We ran r²SCAN ΔSCF on r²SCAN+rVV10 geometries on a Ge atom (in GeH; bonded to H, and to 3 Co of the surface) of reacted GeH4 (split into GeH (on Co) and 3 × H (on Co)) on clean (0001) surface of cobalt (areal coverage of 1.19 per square nanometer) (remark: not checked against measurements; a 3p hole stands in for the 3d one; other products may be lower) and found that its XPS chemical shift of Ge 3d5/2 vs. Ge bonded to 4 H in GeH<sub>4</sub>(g) (adsorbate-free surface work function added) is -2.95 eV, its Ge 3d5/2 binding-energy shift excluding final-state relaxation, with the pre-adsorption surface work function added (reference: Ge bonded to 4 H in gas-phase GeH<sub>4</sub>) is 1.13 eV and its relaxation contribution to the Ge 3d5/2 chemical shift relative to Ge bonded to 4 H in the free GeH<sub>4</sub> molecule, after addition of the adsorbate-free substrate's work function is -4.08 eV.
We ran optB88-vdW//rev-vdW-DF2 on the elementary step *Ir(hfac)(CO) → *Ir(CO) + *hfac over Ir(211) (hfac: hexafluoroacetylacetonate) (remark: this method puts whole depositions too far uphill) and found that its ΔE<sub>r</sub> (each adsorbed species calculated separately) is -0.35 eV.
We ran transition-state theory on HSE06-D3(BJ)//r²SCAN+rVV10 on the ligand transfer F* + SiHCl(CH3)2 → Cl* + SiHF(CH3)2, which hands Cl to a top Si atom (originally bonded to 3 O and 1 F) on α-cristobalite SiO2(101) with 4.9 F per nm² (1.63 nm² cell) (remark: r2SCAN+rVV10 missed its lab check on barriers) and found that its base-10 logarithm of the forward rate per unoccupied site in s⁻¹, from the gas at 1 Torr, 150 °C is -17.8, its base-10 logarithm of the forward rate per unoccupied site in s⁻¹, from the gas at 1 Torr, 250 °C is -14.2, its base-10 logarithm of the forward rate per unoccupied site in s⁻¹, from the gas at 1 Torr, 350 °C is -11.8, its log10 of the surface reaction rate constant in s⁻¹ at 150 °C, from the adsorbed state is -11.1, its log10 of the surface reaction rate constant in s⁻¹ at 250 °C, from the adsorbed state is -6.7 and its log10 of the surface reaction rate constant in s⁻¹ at 350 °C, from the adsorbed state is -3.8.
When LiPtGa2 (space group Fm-3m) is calculated with TASK (remark: not checked against measurements), the ρ₀λ figure of merit in the constant-mean-free-path approximation is 10.5 ×10⁻¹⁶ Ω m².
We ran rev-vdW-DF2 on CN on Mo(110) (lateral cell area: 1.12 nm²) (remark: the surface itself rearranges; a forced packing, past saturation) and found that its mean formation energy per adsorbate at 8.0 per nm², referenced to CH<sub>4</sub>(g), NH<sub>3</sub>(g) and H<sub>2</sub>(g) is 1.16 eV.
When wurtzite AlN with Ca on 16.7% of the cation sites and Zr on 16.7% of the cation sites ((0001) film at +2% biaxial strain, one quasi-random Al32Ca8Zr8N48 cell) is calculated with r²SCAN+rVV10 (remark: not checked against measurements), the static dielectric tensor component ε<sub>11</sub> = ε<sub>22</sub> at constant strain (3 ∥ c) is 10.55 and the static dielectric constant parallel to c at constant strain, ε<sub>∥</sub>^S is 13.97.
When the surface reaction CHNCH_ads → HCN_ads + CH_ads on CoSi<sub>2</sub>(111), Si termination is calculated with RPBE//rev-vdW-DF2, the intrinsic activation energy of the surface step, from the adsorbed reactant is 1.17 eV.
When fluorine-modified amorphous HfO<sub>2</sub> (bare starting surface, 5.0 substitutions/nm², each replacing one O with 2 F) (A = 1.20 nm² per surface cell) is calculated with r²SCAN+rVV10 (remark: a rebuilt layer, which a real surface needn't reach; from a provisional projection; one patch of a glass that a learned potential made), the mean ICOHP per F–Hf bond, added F with 2 Hf neighbours is -4.10 eV and the ICOBI bond index of the F–Hf bonds, averaged over added F with Hf coordination number 2 is 0.42.
We ran RPBE//r²SCAN+rVV10 on the reaction O-H* + Si(OEt)4 → O-Si(OEt)3* + EtOH (first ligand exchange) on a-InGaZnO<sub>4</sub> surface, OH coverage 6.9 nm⁻² (lateral cell area of 1.16 nm²) (remark: not checked against measurements; one patch of a glass that a learned potential made) and found that its reaction energy ΔE, separated reactants → separated products is -0.09 eV, its reaction energy from separated reactants to separated products, best site found is -0.08 eV, its ΔE<sub>rxn</sub> from the separated reactants to the adsorbed products, prior to desorption is 0.17 eV and its E<sub>des</sub> of the gaseous product is -0.26 eV.
When the reaction B-N + NH3 → B-NH2 + H-N of one molecule with one B-N bond in sp²-bonded amorphous BN (for one 1.48 Å B–N bond chosen for its low-energy transition state, attacked B coordinated by 3 N, leaving N by 3 B, B–N–B angles 102° and 143° to that bond) is calculated with PBE0-D3(BJ) on r²SCAN+rVV10 geometries (remark: the glass is a bond-switching model; the highest of 2 saddles), the computed E<sub>LUMO</sub> − E<sub>HOMO</sub> at Γ for the TS cell is 4.28 eV.
We ran HSE06 hybrid DFT on N occupying the oxygen site in a-In<sub>2</sub>O<sub>3</sub> (in place of an O atom that had three In nearest neighbors at 2.07, 2.08 and 2.14 Å) (remark: a learned potential made the glass; not checked against measurements, and a related check on crystals missed; a single hole may be bound too weakly; one site in one model) and found that its effective correlation energy U_eff is 0.54 eV.
We ran r²SCAN+rVV10 on the etch step (*Si)SnF3 + HF(g) → *SiH + SnF4(g) (HF breaking the last Sn-Si back bond; once the site has reacted with 2 F2; Sn in place of the reacting Si atom) on F/Si(100)-(2×1) with F-Si-Si-F dimers (1.18 nm² slab model) and found that its Sn-F distance at the transition state (a bond that the reaction forms) is 2.17 Å, its Si-H distance at the transition state (a bond that the reaction forms) is 1.77 Å, its fluorine–hydrogen separation in the transition state for the bond that breaks is 1.28 angstrom, its tin–silicon separation in the transition state for the bond that breaks is 2.84 angstrom and its lower limit on the imaginary-mode frequency ν<sub>i</sub> at the saddle point is 1052 1/cm.